Computed values

r2SCAN-D4//ωB97X-D3(BJ) run on reactant complex of the gas-phase reaction Si(CH3)3(N(CH3)2) + Si(O)(OSiH3)2 → Si(CH3)3(OSi(OSiH3)2(N(CH3)2)), singlet; second reactant: a molecular model of a silanone, which is an Si=O; surface modeled: silica (remark: not checked against measurements) finished: ΔH(298 K) relative to separated reactants = -173.9 kJ/mol
PW6B95-D3(BJ)//ωB97X-D3(BJ) run on intermediate in the gas-phase ligand-exchange reaction WO2Cl2 + BH3 → WH(O)2Cl + BH2Cl, singlet, whose only reacting bonds are the old W-Cl and the new W-H, off the path (remark: not checked against measurements) finished: ΔH(298 K) relative to separated reactants = -100.5 kJ/mol
ωB97M-V//ωB97X-D3(BJ) run on reactant complex of the gas-phase abstraction Pt(MeCp)(CH3)3 + NH2 → Pt(MeCp)(CH2)(CH3)2 + NH3, total electron spin 1/2 (remark: not checked against measurements) finished: ΔH(298 K) relative to separated reactants = -11.6 kJ/mol
PW6B95-D3(BJ)//ωB97X-D3(BJ) run on product complex of the gas-phase protolysis IrCp(CO)2 + HCl → IrCl(CO)2 + CpH, total electron spin 0 (remark: not checked against measurements) finished: ΔH(298 K) relative to separated reactants = -17.5 kJ/mol
PBE0-D3(BJ)//ωB97X-D3(BJ) run on an intermediate of the gas-phase ligand exchange NbBr5 + AlH3 → NbHBr4 + AlH2Br, singlet, with both the old and the new bonds (remark: not checked against measurements) finished: ΔH(298 K) relative to separated reactants = -136.2 kJ/mol
ωB97M-V//ωB97X-D3(BJ) run on the reactant complex of the gas-phase reaction HfI4 + cyclo[NHSiH2NHSiH2] → Hf(NHSiH2NHSiH2I)I3, singlet; second reactant: a molecular model of a silazane ring of two Si; surface modeled: silicon nitride (remark: not checked against measurements; a structure keeps a stray imaginary mode) finished: ΔH(298 K) relative to separated reactants = -91.6 kJ/mol
PBE0-D3(BJ)//ωB97X-D3(BJ) run on pre-reaction complex for the gas-phase abstraction reaction BBr3 + SiH3 → BBr2 + SiH3Br, total electron spin 1/2 (remark: not checked against measurements) finished: ΔH(298 K) relative to separated reactants = -61.8 kJ/mol
PW6B95-D3(BJ)//ωB97X-D3(BJ) run on product complex of the gas-phase silylation Ni(CH2CHCH2)Cp + SiH2Cl2 → Ni(SiHCl2)Cp + CH3CHCH2, total electron spin 0 (remark: not checked against measurements) finished: ΔH(298 K) relative to separated reactants = -86.3 kJ/mol
ωB97M-V//ωB97X-D3(BJ) run on reactant complex of the gas-phase protolysis Ir(MeCp)(cod) + HCOOH → Ir(HCOO)(cod) + MeCpH, singlet; MeCpH: 1-methylcyclopentadiene, cod: 1,5-cyclooctadiene (remark: not checked against measurements) finished: ΔH(298 K) relative to separated reactants = -37.8 kJ/mol
r2SCAN-D4//ωB97X-D3(BJ) run on product complex of the gas-phase protolysis Cu(iPr-amd) + HCl → CuCl + HiPr-amd, singlet; HiPr-amd: N,N'-diisopropylacetamidine, iPr-amd: N,N'-diisopropylacetamidinate (remark: not checked against measurements) finished: ΔH(298 K) relative to separated reactants = -294.4 kJ/mol
PW6B95-D3(BJ)//ωB97X-D3(BJ) run on prereaction complex for the ligand exchange RhF6(g) + BH3(g) → RhHF5(g) + BH2F(g), on the quartet potential energy surface (remark: not checked against measurements) finished: ΔH(298 K) relative to separated reactants = -215.4 kJ/mol
PBE0-D3(BJ)//ωB97X-D3(BJ) run on prereaction complex for Al(CH3)3(g) + Si(NH2)4(g) → Al(CH3)2(NH2)(g) + Si(CH3)(NH2)3(g), singlet; second reactant: a molecular model of an amino group; surface modeled: silicon nitride (remark: not checked against measurements) finished: ΔH(298 K) relative to separated reactants = -108.2 kJ/mol